With r2SCAN+rVV10, we obtain for AlN(0001) carrying 0.75 F per outermost Al atom, with 2.0 N/nm² each replaced by 3 F (A = 1.00 nm² per surface cell) (remark: a rebuilt layer, which a real surface needn't reach; the polar slab has an unscreened field) a Q_Bader (mean) of added F bound to 2 Al of -0.90 e and a r(F-Al), average bond length for added F atoms bonded to 2 Al of 1.934 Å.
With r2SCAN-D4//ωB97X-D3(BJ), we obtain for the product complex for the gas-phase protonolysis reaction ScH2Br + H2 → ScH3 + HBr (spin singlet) (remark: not checked against measurements) an enthalpy minus the summed enthalpies of the isolated reactants, all at 298 K of 185.4 kJ mol⁻¹.
With ωB97M-V/C-PCM//B3LYP-D4, we obtain for Si–Si bond cleavage in the silicon cluster model SiH2(OH)-SiH3 by HF2⁻ in the presence of NH4⁺ in aqueous solution (3 extra explicit H2O, [preassociated etchant] = 1 M, associative alternative to the lowest-energy path found) (remark: this method missed its lab check) an overall free-energy barrier ΔG‡ (25 °C, largest climb from the reactants or any earlier minimum) of 77.9 kJ mol⁻¹.
With DFT (PBEsol), we obtain for randomly placed Ru atoms on Al sites in Al [Fm-3m] (5.8 per 100 lattice sites) a d_min(Ru–Ru) of 3.05 Å, a smallest separation between any ruthenium atom and its nearest aluminum neighbour of 2.60 Å and a d_min(Al–Al) of 2.57 Å.
Calculations on a Nb substitutional on Zn in ZnInGaO4 [R3m, no. 160] (ordered host, 1×10²⁰ defects per cm³ in charge state +3, excluding free-carrier scattering) with HSE06 (partly with r2SCAN force constants) + T-matrix and Boltzmann transport (remark: the same calculation in r2SCAN missed its lab check on dopants that give free carriers; the defect's scattering is probably a little low; the real, disordered material conducts heat much less well) yield an average phonon-defect relaxation rate 1/τ at 0.5 THz, force-constant change only of 0.066 ns⁻¹ and an average phonon-defect relaxation rate 1/τ at 1 THz, force-constant change only of 1.7 ns⁻¹.
With RPBE//rev-vdW-DF2, we obtain for the surface step SiH3CH3* → CH3* + SiH3* on NiSi(111), nickel/silicon-terminated, precovered by 0.6 iPr-dad per nm² (1.54 nm² cell, iPr-dad: 1,4-diisopropyl-1,4-diazabutadiene) (remark: not checked against measurements; an adsorbed state may be short-lived) a reaction energy relative to isolated adsorbed species, without coadsorbate interactions of -1.10 eV.
Calculations on a surface N atom (bonded to 3 Ga, and to Si of the adsorbate; 0.1 Å above the adsorbate-free surface's top heavy atom) beside reacted SiH(NMe2)3 (split into C4H13N2Si (on Ga and N) and C2H6N (on Ga)) on clean GaN(10-10) surface (areal coverage of 1.01 per square nanometer) with r2SCAN on r2SCAN+rVV10 geometries (remark: other products may be lower) yield a ground-state partial charge on N from Bader analysis of -1.88 e and a Bader charge of N with the core hole (hole charge included) of -1.50 e.
With CCSD(T)//ωB97X-D3(BJ), we obtain for the gas-phase dissociative electron attachment e⁻ + Ag(MeCp) → Ag + MeCp⁻ (remark: not checked against measurements) a 0 K thermochemical limit for the reaction of -0.15 eV.